formula  case  functional  remark  result
isolated neutral Ar–Os atom pair  lowest-energy electronic solution found, vs. two non-interacting atoms  scalar-relativistic Hartree-Fock  not checked against measurements; lacks spin-orbit coupling, which matters here  interaction energy ΔE_int at 1 Å 146.0 eV; interaction energy ΔE_int at 1.1 Å 94.43 eV; interaction energy ΔE_int at 1.2 Å 62.75 eV; interaction energy ΔE_int at 1.3 Å 42.59 eV; interaction energy ΔE_int at 1.4 Å 29.41 eV; interaction energy ΔE_int at 1.5 Å 20.65 eV
isolated neutral Br–Sn atom pair  lowest-energy electronic solution found, vs. two non-interacting atoms  scalar-relativistic PBE0  not checked against measurements  interaction energy ΔE_int at 0.7 Å 870.1 eV; interaction energy ΔE_int at 0.8 Å 531.3 eV; interaction energy ΔE_int at 0.9 Å 325.3 eV; interaction energy ΔE_int at 1 Å 203.9 eV; interaction energy ΔE_int at 1.1 Å 131.5 eV; interaction energy ΔE_int at 1.2 Å 86.61 eV
isolated neutral B–Pd atom pair  lowest-energy electronic solution found, vs. two non-interacting atoms  scalar-relativistic LDA  not checked against measurements  interaction energy ΔE_int at 0.125 Å 10501.0 eV; interaction energy ΔE_int at 0.15 Å 7612.5 eV; interaction energy ΔE_int at 0.2 Å 4496.0 eV; interaction energy ΔE_int at 0.25 Å 2865.6 eV; interaction energy ΔE_int at 0.3 Å 1884.9 eV; interaction energy ΔE_int at 0.35 Å 1279.6 eV
isolated neutral Ge–Mo atom pair  lowest-energy electronic solution found, vs. two non-interacting atoms  scalar-relativistic Hartree-Fock  not checked against measurements  interaction energy ΔE_int at 0.3 Å 8517.5 eV; interaction energy ΔE_int at 0.35 Å 5735.0 eV; interaction energy ΔE_int at 0.4 Å 3966.9 eV; interaction energy ΔE_int at 0.45 Å 2853.2 eV; interaction energy ΔE_int at 0.5 Å 2109.5 eV; interaction energy ΔE_int at 0.6 Å 1109.9 eV
isolated neutral Co–Pb atom pair  lowest-energy electronic solution found, vs. two non-interacting atoms  scalar-relativistic LDA  not checked against measurements; lacks spin-orbit coupling, which matters here  interaction energy ΔE_int at 1 Å 185.2 eV; interaction energy ΔE_int at 1.1 Å 118.0 eV; interaction energy ΔE_int at 1.2 Å 74.79 eV; interaction energy ΔE_int at 1.3 Å 46.69 eV; interaction energy ΔE_int at 1.4 Å 28.76 eV; interaction energy ΔE_int at 1.5 Å 17.03 eV
isolated neutral Li–Cu atom pair  lowest-energy electronic solution found, vs. two non-interacting atoms  scalar-relativistic PBE0  not checked against measurements  interaction energy ΔE_int at 0.07 Å 10675.6 eV; interaction energy ΔE_int at 0.1 Å 6258.3 eV; interaction energy ΔE_int at 0.125 Å 4374.6 eV; interaction energy ΔE_int at 0.15 Å 3198.6 eV; interaction energy ΔE_int at 0.2 Å 1840.8 eV; interaction energy ΔE_int at 0.25 Å 1128.2 eV
an isolated pair of neutral Sr and Xe atoms  lowest electronic state found, relative to the separate atoms  scalar-relativistic ωB97M-V  not checked against measurements  interaction energy ΔE_int at 2.4 Å 3.431 eV; interaction energy ΔE_int at 2.6 Å 1.929 eV; interaction energy ΔE_int at 2.8 Å 1.122 eV; interaction energy ΔE_int at 3 Å 0.680 eV; interaction energy ΔE_int at 3.25 Å 0.379 eV; interaction energy ΔE_int at 3.5 Å 0.213 eV
isolated neutral Ca–Mo atom pair  lowest-energy electronic solution found, vs. two non-interacting atoms  scalar-relativistic ωB97M-V  not checked against measurements  interaction energy ΔE_int at 0.25 Å 8892.3 eV; interaction energy ΔE_int at 0.3 Å 5895.7 eV; interaction energy ΔE_int at 0.35 Å 4061.3 eV; interaction energy ΔE_int at 0.4 Å 2807.5 eV; interaction energy ΔE_int at 0.45 Å 2010.7 eV; interaction energy ΔE_int at 0.5 Å 1483.4 eV
isolated neutral Ar–Kr atom pair  lowest-energy electronic solution found, vs. two non-interacting atoms  scalar-relativistic LDA  the same calculation in r2SCAN missed its lab check on noble gases' repulsion below 80 eV  interaction energy ΔE_int at 0.2 Å 11797.2 eV; interaction energy ΔE_int at 0.25 Å 7213.1 eV; interaction energy ΔE_int at 0.3 Å 4698.9 eV; interaction energy ΔE_int at 0.35 Å 3242.6 eV; interaction energy ΔE_int at 0.4 Å 2340.9 eV; interaction energy ΔE_int at 0.45 Å 1705.0 eV
isolated neutral Ni–In atom pair  lowest-energy electronic solution found, vs. two non-interacting atoms  scalar-relativistic MP2  not checked against measurements; far from CCSD(T), as second order isn't enough  interaction energy ΔE_int at 1.5 Å 12.54 eV; interaction energy ΔE_int at 1.6 Å 6.398 eV; interaction energy ΔE_int at 1.8 Å -0.075 eV; interaction energy ΔE_int at 2 Å -2.564 eV
an isolated pair of neutral Mg and Zn atoms  lowest electronic state found, relative to the separate atoms  scalar-relativistic CCSD(T)  not checked against measurements  interaction energy ΔE_int at 1.1 Å 38.69 eV; interaction energy ΔE_int at 1.2 Å 26.44 eV; interaction energy ΔE_int at 1.3 Å 18.76 eV; interaction energy ΔE_int at 1.4 Å 13.71 eV; interaction energy ΔE_int at 1.5 Å 10.25 eV; interaction energy ΔE_int at 1.6 Å 7.704 eV
isolated neutral Ne–S atom pair  lowest-energy electronic solution found, vs. two non-interacting atoms  scalar-relativistic LDA  not checked against measurements  interaction energy ΔE_int at 1.4 Å 5.261 eV; interaction energy ΔE_int at 1.5 Å 3.606 eV; interaction energy ΔE_int at 1.6 Å 2.578 eV; interaction energy ΔE_int at 1.8 Å 1.587 eV; interaction energy ΔE_int at 2 Å 0.834 eV; interaction energy ΔE_int at 2.2 Å 0.318 eV
isolated neutral Zn–Re atom pair  lowest-energy electronic solution found, vs. two non-interacting atoms  scalar-relativistic ωB97M-V  not checked against measurements; lacks spin-orbit coupling, which matters here  interaction energy ΔE_int at 1 Å 164.1 eV; interaction energy ΔE_int at 1.1 Å 103.7 eV; interaction energy ΔE_int at 1.2 Å 66.65 eV; interaction energy ΔE_int at 1.3 Å 43.63 eV; interaction energy ΔE_int at 1.4 Å 29.04 eV; interaction energy ΔE_int at 1.5 Å 19.35 eV
isolated neutral O–Si atom pair  lowest-energy electronic solution found, vs. two non-interacting atoms  scalar-relativistic MP2  not checked against measurements  interaction energy ΔE_int at 0.35 Å 786.8 eV; interaction energy ΔE_int at 0.4 Å 554.0 eV; interaction energy ΔE_int at 0.45 Å 400.9 eV; interaction energy ΔE_int at 0.5 Å 298.0 eV; interaction energy ΔE_int at 0.6 Å 177.6 eV; interaction energy ΔE_int at 0.7 Å 114.0 eV
isolated neutral Xe–Hg atom pair  lowest-energy electronic solution found, vs. two non-interacting atoms  scalar-relativistic ωB97M-V  not checked against measurements  interaction energy ΔE_int at 0.9 Å 585.9 eV; interaction energy ΔE_int at 1 Å 372.6 eV; interaction energy ΔE_int at 1.1 Å 239.6 eV; interaction energy ΔE_int at 1.2 Å 156.5 eV; interaction energy ΔE_int at 1.3 Å 104.0 eV; interaction energy ΔE_int at 1.4 Å 70.32 eV
an isolated pair of neutral Bi atoms  lowest electronic state found, relative to the separate atoms  scalar-relativistic LDA  not checked against measurements; lacks spin-orbit coupling, which matters here  interaction energy ΔE_int at 2 Å 2.911 eV; interaction energy ΔE_int at 2.2 Å -1.590 eV; interaction energy ΔE_int at 2.4 Å -3.403 eV; interaction energy ΔE_int at 2.6 Å -3.848 eV
isolated neutral Sc–I atom pair  lowest-energy electronic solution found, vs. two non-interacting atoms  scalar-relativistic MP2  not checked against measurements  interaction energy ΔE_int at 1.3 Å 58.32 eV; interaction energy ΔE_int at 1.4 Å 40.50 eV; interaction energy ΔE_int at 1.5 Å 27.58 eV; interaction energy ΔE_int at 1.6 Å 17.87 eV; interaction energy ΔE_int at 1.8 Å 6.168 eV; interaction energy ΔE_int at 2 Å 0.433 eV
isolated neutral Co–Te atom pair  lowest-energy electronic solution found, vs. two non-interacting atoms  scalar-relativistic LDA  not checked against measurements  interaction energy ΔE_int at 1.3 Å 36.19 eV; interaction energy ΔE_int at 1.4 Å 21.70 eV; interaction energy ΔE_int at 1.5 Å 12.07 eV; interaction energy ΔE_int at 1.6 Å 5.805 eV; interaction energy ΔE_int at 1.8 Å -1.029 eV; interaction energy ΔE_int at 2 Å -3.617 eV
an isolated pair of neutral Be and Mo atoms  lowest electronic state found, relative to the separate atoms  scalar-relativistic LDA  not checked against measurements  interaction energy ΔE_int at 0.1 Å 11412.3 eV; interaction energy ΔE_int at 0.125 Å 7859.5 eV; interaction energy ΔE_int at 0.15 Å 5679.1 eV; interaction energy ΔE_int at 0.2 Å 3314.6 eV; interaction energy ΔE_int at 0.25 Å 2151.6 eV; interaction energy ΔE_int at 0.3 Å 1466.3 eV
isolated neutral Al–Cl atom pair  lowest-energy electronic solution found, vs. two non-interacting atoms  scalar-relativistic MP2  not checked against measurements  interaction energy ΔE_int at 1.5 Å 2.418 eV; interaction energy ΔE_int at 1.6 Å -0.840 eV; interaction energy ΔE_int at 1.8 Å -4.146 eV
isolated neutral Al–Hg atom pair  lowest-energy electronic solution found, vs. two non-interacting atoms  scalar-relativistic LDA  not checked against measurements  interaction energy ΔE_int at 1.2 Å 52.94 eV; interaction energy ΔE_int at 1.3 Å 34.54 eV; interaction energy ΔE_int at 1.4 Å 22.67 eV; interaction energy ΔE_int at 1.5 Å 14.85 eV; interaction energy ΔE_int at 1.6 Å 9.622 eV; interaction energy ΔE_int at 1.8 Å 3.704 eV
isolated neutral P–Ar atom pair  lowest-energy electronic solution found, vs. two non-interacting atoms  scalar-relativistic ωB97M-V  not checked against measurements  interaction energy ΔE_int at 1 Å 82.80 eV; interaction energy ΔE_int at 1.1 Å 54.04 eV; interaction energy ΔE_int at 1.2 Å 35.16 eV; interaction energy ΔE_int at 1.3 Å 23.02 eV; interaction energy ΔE_int at 1.4 Å 15.27 eV; interaction energy ΔE_int at 1.5 Å 10.32 eV
isolated neutral V–Cs atom pair  lowest-energy electronic solution found, vs. two non-interacting atoms  scalar-relativistic r2SCAN  not checked against measurements  interaction energy ΔE_int at 0.7 Å 645.7 eV; interaction energy ΔE_int at 0.8 Å 407.5 eV; interaction energy ΔE_int at 0.9 Å 267.9 eV
isolated neutral Sc–Mo atom pair  lowest-energy electronic solution found, vs. two non-interacting atoms  scalar-relativistic MP2  not checked against measurements; less sure, as one determinant describes the pair poorly  interaction energy ΔE_int at 1.8 Å -0.519 eV; interaction energy ΔE_int at 2 Å -0.586 eV